Computed values

According to MACE-MPA-0 (machine-learned potential), a neutral Hf vacancy in tetragonal HfZrTiN<sub>3</sub> (hafnium zirconium titanium nitride) (I4mm) (30 atoms per supercell, pure elements as reference) has a formation energy of 2.84 eV.
According to PBE, a neutral Cu interstitial in rhombohedral In<sub>3</sub>GaO<sub>6</sub> (indium gallium oxide) (R3) (40 atoms per supercell, pure elements as reference) has a formation energy of 2.94 eV.
At the r²SCAN+D3(BJ) level, a neutral native Sn interstitial in berndtite (SnS<sub>2</sub>) (P-3m1) (27-atom supercell, S-rich conditions) shows a formation energy of 3.48 eV.
At the PBEsol+D3 level, a neutral In vacancy in InGaP2 (P3m1) (36-atom cell, from the pure elements) (remark: doubtful: it includes the strain energy of another functional's geometry) shows a formation energy of 3.62 eV.
According to PW91, a neutral F vacancy (site 2 of 5) in orthorhombic Sr<sub>3</sub>CaHF<sub>7</sub> (Amm2) (24 atoms per supercell, pure elements as reference) (remark: doubtful: it includes the strain energy of another functional's geometry) has a formation energy of 6.59 eV.
According to PBE, a neutral native As interstitial in tetragonal PdAs<sub>2</sub> (palladium arsenide) (I4/mmm) (27-atom supercell, As-rich conditions) (remark: doubtful: it includes the strain energy of another functional's geometry) has a formation energy of 2.88 eV.
Experimentally, W (bcc, Im-3m) has a vacancy formation energy of 3.95 eV. At the revTPSS level, a neutral lattice vacancy in W (32 atoms per supercell, pure elements as reference) (remark: doubtful: it includes the strain energy of another functional's geometry) shows a formation energy of 4.12 eV.
According to r²SCAN+rVV10, a neutral C vacancy (next to 3 Nb and 3 Zr) in rhombohedral Zr<sub>3</sub>NbC<sub>4</sub> (zirconium niobium carbide) (R-3m) (32 atoms per supercell, pure elements as reference) (remark: doubtful: it includes the strain energy of another functional's geometry) has a formation energy of 1.33 eV.
According to PBE, a neutral Si vacancy (next to 1 Ge and 3 Si) in cubic GeSi<sub>7</sub> (P-43m) (32-atom supercell, Ge-rich conditions) has a formation energy of 3.46 eV.
At the PET-OMat-S (machine-learned potential) level, a neutral Cu-on-Mo antisite (next to 8 Al and 2 Cu) in Mo2CuNiAl8 (P4/mmm) (24-atom cell, from the pure elements) shows a formation energy of 1.68 eV.
According to PBEsol, a neutral Si vacancy in FeB-type HfSi (Pnma) (32-atom supercell, Hf-rich conditions) has a formation energy of 1.04 eV.
According to PBEsol, a neutral In-on-Sc antisite in ScInGa2O6 (R3) (40-atom cell, from the pure elements) has a formation energy of 4.85 eV.
According to PBEsol, a neutral Ti vacancy (site 3 of 3) in orthorhombic Ti<sub>3</sub>MoSi<sub>4</sub> (titanium molybdenum silicide) (Pmmm) (biaxially strained by -1.5% in the (010) plane (ordered-cell indices), supercell of 32 atoms, chemical potentials of the pure elements) has a formation energy of 2.01 eV.
At the PBEsol level, a neutral Sn vacancy in trigonal GeSi<sub>2</sub>C<sub>2</sub>Sn (P3m1) (24 atoms per supercell, pure elements as reference) shows a formation energy of 3.74 eV.
At the PBEsol level, a neutral S vacancy in LiGaSSe (P3m1) (36-atom cell, from the pure elements) (remark: doubtful: it includes the strain energy of another functional's geometry) shows a formation energy of 2.34 eV.
According to PBEsol, neutral antisite Ta on the Cr sublattice in orthorhombic CrTaO<sub>4</sub> (chromium tantalum oxide) (Cmmm) (24-atom supercell at -3% (001) epitaxial strain ({001} in tetragonal indexing), pure-element chemical potentials) (remark: doubtful: it includes the strain energy of another functional's geometry) has a formation energy of -1.20 eV.
At the PET-MAD-S 1.6 (machine-learned potential) level, a neutral native In interstitial in orthorhombic AgInS<sub>2</sub> (silver indium sulfide) (Fdd2) (32-atom supercell at -1% equibiaxial strain parallel to (110), pure elements as reservoirs) shows a formation energy of 1.83 eV.
According to SevenNet-0 (machine-learned potential), a neutral Mg-on-Al antisite (4-fold site) in MgAl2O4 (Imma) (28-atom cell, from the pure elements) has a formation energy of 2.83 eV.
According to PBE, neutral antisite Pd on the Pt sublattice in orthorhombic PdPtSTe (Pmm2) (32 atoms per supercell, pure elements as reference) (remark: doubtful: it includes the strain energy of another functional's geometry) has a formation energy of -0.16 eV.
At the PBE level, a neutral Ga vacancy (next to 4 As) in trigonal GaInAsSb (P3m1) (36 atoms per supercell, pure elements as reference) shows a formation energy of 2.79 eV.
According to revPBE, a neutral Zn vacancy (site 1 of 3) in trigonal Mg<sub>2</sub>CdZn<sub>3</sub>Te<sub>6</sub> (magnesium cadmium zinc telluride) (P3m1) (36 atoms per supercell, pure elements as reference) (remark: doubtful: it includes the strain energy of another functional's geometry) has a formation energy of 2.15 eV.
At the PET-OMat-S (machine-learned potential) level, a neutral N vacancy (next to 2 Si) in rhombohedral Zr<sub>3</sub>Si<sub>3</sub>N<sub>8</sub> (R3) (28 atoms per supercell, pure elements as reference) shows a formation energy of 3.36 eV.
According to PET-OMat-S (machine-learned potential), a neutral In vacancy (site 3 of 3) in rhombohedral BiIn<sub>3</sub>O<sub>6</sub> (bismuth indium oxide) (R3) (30 atoms per supercell, pure elements as reference) has a formation energy of 5.08 eV.
According to PBE, a neutral N vacancy (next to 3 V and 3 Zr) in ZrTiVN3 (P3m1) (24-atom cell, from the pure elements) has a formation energy of 1.80 eV.